* Nb2Se3 (P21/m, no. 11): DFT (PBEsol) formation enthalpy -0.92 eV per atom